Calculated properties

the gas-phase protolysis Ni(Me-amd)2 + N2H4 → Ni(Me-amd)(NH2NH) + HMe-amd, HMe-amd: N,N'-dimethylacetamidine, Me-amd: N,N'-dimethylacetamidinate | transition-state theory with Eckart tunneling on r2SCAN-D4//ωB97X-D3(BJ) (remark: the same calculation in ωB97M-V missed its lab check on rates; overstated, as the saddle lies below the reactants) | decadic logarithm of the reaction rate constant in cm³ per molecule per second at 100 °C in the high-pressure limit -11.9 | decadic logarithm of the reaction rate constant in cm³ per molecule per second at 200 °C in the high-pressure limit -10.9 | decadic logarithm of the reaction rate constant in cm³ per molecule per second at 300 °C in the high-pressure limit -10.7 | decadic logarithm of the reaction rate constant in cm³ per molecule per second at 400 °C in the high-pressure limit -11.1
protolytic elimination of HCl from WO(CH3O)Cl3 + CH3OH to form WO(CH3O)2Cl2 in the gas phase | transition-state theory with Eckart tunneling on ωB97M-V//ωB97X-D3(BJ) (remark: this method missed its lab check on rates; overstated, as the saddle lies below the reactants) | decadic logarithm of the reaction rate constant in cm³ per molecule per second at 100 °C in the high-pressure limit -13.6 | decadic logarithm of the reaction rate constant in cm³ per molecule per second at 200 °C in the high-pressure limit -13.8 | decadic logarithm of the reaction rate constant in cm³ per molecule per second at 300 °C in the high-pressure limit -13.9 | decadic logarithm of the reaction rate constant in cm³ per molecule per second at 400 °C in the high-pressure limit -13.9
the gas-phase ligand exchange Mo(CH2CHCH2)4 + SiH2Cl2 → Mo(CH2CHCH2)3Cl + SiH2ClCH2CHCH2 | transition-state theory with Eckart tunneling on PBE0-D3(BJ)//ωB97X-D3(BJ) (remark: not checked against measurements; part of the path wasn't followed, so the barrier may be higher) | decadic logarithm of the reaction rate constant in cm³ per molecule per second at 100 °C in the high-pressure limit -29.7 | decadic logarithm of the reaction rate constant in cm³ per molecule per second at 200 °C in the high-pressure limit -26.5 | decadic logarithm of the reaction rate constant in cm³ per molecule per second at 300 °C in the high-pressure limit -24.4 | decadic logarithm of the reaction rate constant in cm³ per molecule per second at 400 °C in the high-pressure limit -22.9
vapor-phase conversion of RhCl3 into RhH(GeH3)Cl3 via GeH4 oxidative addition | transition-state theory with Eckart tunneling on PBE0-D3(BJ)//ωB97X-D3(BJ) (remark: the same calculation in ωB97M-V missed its lab check on rates; a ground state's spin is unsure; part of the path wasn't followed, so the barrier may be higher; overstated, as the saddle lies below the reactants; may be far slower at low pressure) | decadic logarithm of the reaction rate constant in cm³ per molecule per second at 100 °C in the high-pressure limit -9.5 | decadic logarithm of the reaction rate constant in cm³ per molecule per second at 200 °C in the high-pressure limit -9.6 | decadic logarithm of the reaction rate constant in cm³ per molecule per second at 300 °C in the high-pressure limit -10.0 | decadic logarithm of the reaction rate constant in cm³ per molecule per second at 400 °C in the high-pressure limit -10.4
the gas-phase abstraction Cu(acac)2 + O → Cu(CH3C(O)CHC(CH2)O)(acac) + OH, acac: acetylacetonate | transition-state theory with Eckart tunneling on PW6B95-D3(BJ)//ωB97X-D3(BJ) (remark: not checked against measurements) | log10 of the high-pressure-limit rate constant (cm³ molecule⁻¹ s⁻¹) at 100 °C on the quartet surface -12.7 | log10 of the high-pressure-limit rate constant (cm³ molecule⁻¹ s⁻¹) at 200 °C on the quartet surface -12.5 | log10 of the high-pressure-limit rate constant (cm³ molecule⁻¹ s⁻¹) at 300 °C on the quartet surface -12.3 | log10 of the high-pressure-limit rate constant (cm³ molecule⁻¹ s⁻¹) at 400 °C on the quartet surface -12.2
gas-phase silylation Co(Me-amd)2 + Si2H6 → Co(Me-amd)(SiH3) + SiH3N(C(CH3)(NCH3))(CH3), Me-amd: N,N'-dimethylacetamidinate | transition-state theory with Eckart tunneling on PW6B95-D3(BJ)//ωB97X-D3(BJ) (remark: not checked against measurements) | decadic logarithm of the reaction rate constant in cm³ per molecule per second at 100 °C in the high-pressure limit -18.9 | decadic logarithm of the reaction rate constant in cm³ per molecule per second at 200 °C in the high-pressure limit -18.2 | decadic logarithm of the reaction rate constant in cm³ per molecule per second at 300 °C in the high-pressure limit -17.7 | decadic logarithm of the reaction rate constant in cm³ per molecule per second at 400 °C in the high-pressure limit -17.4
protolytic elimination of CH3CHCH2 from Rh(CH2CHCH2)3 + CH3SH to form Rh(CH2CHCH2)2(CH3S) in the gas phase | transition-state theory with Eckart tunneling on ωB97M-V//ωB97X-D3(BJ) (remark: this method missed its lab check on rates) | decadic logarithm of the reaction rate constant in cm³ per molecule per second at 100 °C in the high-pressure limit -19.6 | decadic logarithm of the reaction rate constant in cm³ per molecule per second at 200 °C in the high-pressure limit -18.7 | decadic logarithm of the reaction rate constant in cm³ per molecule per second at 300 °C in the high-pressure limit -18.1 | decadic logarithm of the reaction rate constant in cm³ per molecule per second at 400 °C in the high-pressure limit -17.7